* Fe6Ru (space group C2/m), +1.5% strain applied along the [010] axis: PET-OMat-S (machine-learned potential) strain energy 1.670 meV/atom, longitudinal stress in uniaxial tension (+) or compression (−) 2.998 GPa
* hcp cobalt (space group P63/mmc), -1% strain applied along the [0001] axis: EAM (force field) strain energy 1.058 meV/atom, longitudinal stress in uniaxial tension (+) or compression (−) -3.077 GPa
* InVC2 (space group R3m), +4.5% biaxial strain in the (11-20) plane, other dimensions held: GGA-PBEsol strain energy 50.62 meV/atom, avg. in-plane stress (+ = tension) 12.36 GPa
* GaSBr, free-standing 2D crystal, ε_biax = +1% in plane: r²SCAN valence band maximum below the vacuum level 6.79 eV
* WMoN2 (space group P3m1): r²SCAN density of electronic states g(E) within roughly 0.4 eV on either side of the Fermi level 0.440 states/eV per atom
* NiRhCo (space group P3m1): GGA-PBEsol (remark: doubtful) magnetic moment 0.00 μ_B/atom
* CuPt-ordered InGaP2 (space group R3m), -1% biaxial strain in the (0001) plane: DFT-LDA cell volume per atom 22.0 Å3/atom
* In2SeS, free-standing 2D crystal: AM05 E_f -0.52 eV atom⁻¹
* CrMo3N4 (space group C2/m), P = 15 GPa: GGA-PBEsol theoretical bandgap energy 0.00 eV
* Pt3TeS2Se3, sheet: PBE0@PBE theoretical bandgap energy 2.53 eV
* SnMgPb4Te6 (space group P-3m1): PBE0 theoretical bandgap energy 1.57 eV
* MoTiN (space group P3m1), lattice parameters set to TiMoC values: GGA-PBEsol ab-plane ρ × λ 10.93 10⁻¹⁶ Ω m², product of resistivity and electron mean free path along the c direction 10.20 10⁻¹⁶ Ω m²
* InSc2N3 (space group P-3m1): GGA-PBEsol D_calc 5.880 g cm⁻³, average nearest-neighbor distance 2.246 Å, cell length a 3.218 Å, c-axis lattice parameter 7.769 Å, mean In-site bond distance (CN = 6) 2.308 Å
* Mo3WO12 (space group Pm), +1.2% strain applied along the [100] axis: rev-vdW-DF2 cell volume per atom 12.8 Å3/atom
* B2 cobalt aluminide (space group Pm-3m): GGA-PBEsol (remark: doubtful) mean Fermi velocity ⟨v_F⟩ 3.182 10⁵ m/s
* BiScO2Te (space group I4mm), biaxially strained by -2% in the (110) plane: r²SCAN0 theoretical bandgap energy 2.21 eV
* Hg5STe4 (space group I4/mmm): PET-MAD-S 1.6 (machine-learned potential) E_f -0.05 eV atom⁻¹
* Ag2Ni (space group I4/mmm): MACE-MPA-0 (machine-learned potential) (remark: without LO-TO splitting) ω_max(Γ) 178 cm-1
* Co2Fe2DyB (space group Cmm2): GGA-PBE cell volume per atom 12.6 Å3/atom
* NiFeB2 (space group Amm2), +1% strain applied along the [010] axis: GGA-PBEsol cell length a 2.978 Å, b lattice parameter 2.880 Å, c-axis lattice parameter 7.252 Å, D_calc 7.269 g cm⁻³, average nearest-neighbor distance 1.945 Å, min. Ni–1NN distance 2.064 Å
* Ni2Pd3Co3 (space group Pmm2): LAK density of electronic states g(E) within roughly 0.2 eV on either side of the Fermi level 0.721 states/eV per atom, degree of spin polarisation around E_F -68.03 %, maximum atom-resolved spin moment 2.170 Bohr magnetons
* Zn3CdO4 (space group P3m1): GGA-PBE cell length a 3.350 Å, c-axis lattice parameter 11.03 Å, D_calc 5.770 g cm⁻³, average nearest-neighbor distance 2.015 Å
* Re2Pt2S7Se (space group P3m1): r²SCAN theoretical bandgap energy 0.00 eV
* Ca3AsSb (space group Pm-3m), +2.4% strain applied along the [110] axis: vdW-DF-C09 softest optical mode frequency at q = 0 (negative if unstable) -64.82 cm-1